Computed values

compound & symmetry & theory & remark & volume [Å³/atom] \\
\hline
tetragonal La4Sc & #87 & PET-MAD-S 1.6 (machine-learned potential) & doubtful: it relaxed to a cell whose proportions differ from the given one's by over 8% & 33.6 \\
tetragonal CaMgGe & #129 & PBEsol & - & 23.2 \\